Task: estimate the LDA result for the Cu3Au-type MnPt₃ (311) surface (3.5 Å thick layer).
Answer: E_vac − E_F 5.12 eV

Q: What does HSE06 give for a (110) film of Mg2YAg (about 7 Å thick, with Cd for the outermost Mg)?
A: The E_vac − E_F is 3.63 eV.

Task: estimate the HSE06 result for the Al3 Co2 Cu1 (101) surface (No. 123) (5.4 Å thick layer) (remark: doubtful: the cells may be in different spin or electronic states, so their differences needn't come from the stated change).
Answer: E_vac − E_F 4.07 eV

Task: estimate the r2SCAN+rVV10 result for the Co1 Ga2 (100) surface (No. 139) (4.0 Å thick layer).
Answer: E_vac − E_F 4.76 eV